Calculated properties

Crystal	Space group	Case	Functional	Remark	Result
Pb3 Se1 Te4 Zn2	R3m	-	optB88-vdW	-	computed band gap E$_{g}$ 0.52 eV
chalcopyrite CuBSe$_{2}$	-	-	WC	-	computed band gap E$_{g}$ 1.61 eV
Cs2ZnO2	Ibam	-	DFT (PBEsol)	-	lowest optical-branch frequency at the BZ center (negative for an imaginary mode) 32.03 cm-1; average ε$_{∞}$ 3.935; isotropically averaged refractive index n(λ → ∞) 1.984
monoclinic AgCNS	-	-	DFT (r2SCAN)	doubtful: it relaxed to a cell whose proportions differ from the given one's by over 8%	static dielectric constant κ 10.9
NaGaIn2Cl6	R-3	-	hybrid DFT (HSE06)	without LO-TO splitting	maximum zone-center phonon frequency (no LO-TO splitting) 291 cm-1
Ge1 Te2	P$\bar{3}$m1	-	SCAN+rVV10	-	D(E) averaged from about 0.2 eV below to about 0.2 eV above E$_{F}$ 0.537 states/eV per atom
Cd2 Hg1 S3	Imm2	-	DFT-LDA	-	formation energy per atom -0.54 eV/atom
At2 Cd1	R$\bar{3}$m	at 1.5 GPa	rVV10	without LO-TO splitting	maximum zone-center phonon frequency (no LO-TO splitting) 120 cm-1